Computed values

Q: What does ωB97M-V//ωB97X-D3(BJ) give for the gas-phase dissociation SbH2Cl⁺ (rearranged) → SbHCl⁺ + H (remark: not checked against measurements)?
A: The ΔE_diss(0 K) is 2.04 eV.

Task: estimate the ωB97M-V//ωB97X-D3(BJ) result for the gas-phase dissociation CpH⁺ → C5H5 (SMILES [C]1=CCC=C1) + H⁺ (parent molecule: cyclopentadiene) (remark: not checked against measurements).
Answer: ΔE_diss(0 K) 10.12 eV

Task: estimate the ωB97M-V//ωB97X-D3(BJ) result for the gas-phase dissociation Zn(EtCp)2⁺ → Zn(EtCp)⁺ + EtCp (remark: not checked against measurements).
Answer: ΔE_diss(0 K) 2.81 eV

Q: What does ωB97M-V//ωB97X-D3(BJ) give for the gas-phase dissociation HfF(NMe2)2⁺ → HfF(NMe2) + NMe2⁺ (remark: not checked against measurements; a ground state's spin is unsure; the ion is taken intact, though it has a lower isomer)?
A: The ΔE_diss(0 K) is 6.58 eV.

Task: estimate the ωB97M-V//ωB97X-D3(BJ) result for the gas-phase dissociation GeH2(CO)⁺ → GeH2⁺ (as loosely held pieces) + CO (remark: not checked against measurements).
Answer: ΔE_diss(0 K) 0.85 eV

Q: What does ωB97M-V//ωB97X-D3(BJ) give for the reaction RhI(CO)2⁺(g) → Rh(CO)2(g) + I⁺(g) (remark: not checked against measurements; includes a large, rough spin-orbit shift)?
A: The ΔE_diss(0 K) is 4.12 eV.

Q: What does ωB97M-V//ωB97X-D3(BJ) give for the gas-phase dissociation GaCl3(SMe2)⁺ (in loosely held pieces) → GaCl3 + Me2S⁺ (remark: not checked against measurements)?
A: The ΔE_diss(0 K) is 0.39 eV.

Task: estimate the ωB97M-V//ωB97X-D3(BJ) result for the gas-phase dissociation SiF2(OSiH3)⁻ → SiF(OSiH3)⁻ + F (remark: not checked against measurements).
Answer: ΔE_diss(0 K) 6.59 eV